First-principles data

Task: estimate the DFT (PBE) result for MgCNi3 [Pm-3m] (-2.4% biaxial strain parallel to (001)).
Answer: density of states within about 0.2 eV of the Fermi level 0.834 states/eV per atom

Task: estimate the PBE+D3(BJ) result for B4 magnesium selenide.
Answer: volume 25.8 Å³ per atom